At the DFT-LDA level, TlSiS₃ (P-31m) shows an average volume per atom of 21.3 A^3/atom.
At the PET-MAD-S 1.6+D3(BJ) (machine-learned potential) level, SiSn (P63mc) (at 1 GPa) shows a lattice thermal conductivity (κxx + κyy + κzz)/3 at 300 K of 53.74 W/m·K, a basal-plane (⊥ c) lattice thermal conductivity at T = 300 K of 53.46 W/m·K, a lattice thermal conductivity in the c direction at 300 K of 54.32 W/m·K and an orientation-averaged phonon thermal conductivity at 300 K for isotopically pure material of 61.75 W/m·K.
According to rev-vdW-DF2, GeGaSbSe (P3m1) has a Hill-averaged shear modulus GH of 18.56 GPa, an aggregate Young's modulus Y (VRH) of 46.15 GPa, a c11 of 84.05 GPa, a c12 of 19.92 GPa, a c13 of 19.62 GPa and a c33 of 26.37 GPa.
At the DFT (PBEsol) level, VRhSb (F-43m) shows a density of states within about 0.2 eV of the Fermi energy of 0.906 states/eV per atom, an average vF of 1.688 10⁵ m/s, a spin polarization near the Fermi level of 99.60 % and a maximum atom-resolved spin moment of 1.105 μB.